DFT-HSE06 gives Al2B2GaP5 in #8 (+4.5% [010] uniaxial strain) a calculated minimum direct band gap of 1.474 eV, an energy relative to the unstrained structure of 17.75 meV atom⁻¹ and an applied uniaxial stress (σ > 0 for tension) of 7.401 GPa.